Computed values

## In2Ga2Se3Te, sheet, +3% biaxial strain in its plane
DFT (PBE) results
calculated VBM–CBM gap: 1.09 eV

## strontium chloride in #58, in the unit cell of CaCl₂
vdW-DF-C09 results
remark: without LO-TO splitting
highest optical phonon frequency at Γ: 273 cm-1

## Ca₂Mg₄SbBi₃ in #156
DFT (PBEsol) results
heat of formation: -0.61 eV atom⁻¹

## CdZn₂Al₂O₆ in #160
DFT (PBE) results
conduction-band effective mass: 0.30 m_0

## Zr2CO in R-3m
r2SCAN meta-GGA results
density of states within about 0.4 eV of the Fermi energy: 0.300 states/eV per atom

## Fe₆PdNi in #123
optB88-vdW results
total magnetic moment per atom: 2.08 μB per atom

## ordered GeS₀.₂₅Se₀.₂₅Te₀.₅, atomically thin sheet
DFT-LDA results
hole conductivity effective mass (directional harmonic mean): 0.099 m_0

## Bi2SeTe2 in Cm
PET-OMat-S (machine-learned potential) results
remark: doubtful: it includes the strain energy of another functional's geometry
heat of formation: -0.18 eV atom⁻¹
expt.: Bi2SeTe2 (R-3m): formation enthalpy = -112 kJ/mol, or -0.232 eV/atom